First-principles data

When MnMoTi$_{2}$ [#123] is calculated with r2SCAN, the g(E$_{F}$) is 1.24 per eV per atom.
We ran r2SCAN on Sc$_{5}$TeZn$_{2}$ [#140] and found that its g(E$_{F}$) is 0.59 per eV per atom.
When Au$_{2}$CaP [#8] is calculated with r2SCAN, the g(E$_{F}$) is 0.43 per eV per atom.
When Pd$_{8}$SZn$_{2}$ [#71] is calculated with r2SCAN, the g(E$_{F}$) is 0.37 per eV per atom.
When AsFeHf [#62] is calculated with r2SCAN, the g(E$_{F}$) is 0.39 per eV per atom.
When Au$_{7}$BaPd$_{5}$ [#44] is calculated with r2SCAN, the g(E$_{F}$) is 0.41 per eV per atom.
We ran r2SCAN on NpPt [Cmcm] and found that its g(E$_{F}$) is 0.71 per eV per atom.
When ScSiZn [#194] is calculated with r2SCAN, the g(E$_{F}$) is 0.37 per eV per atom.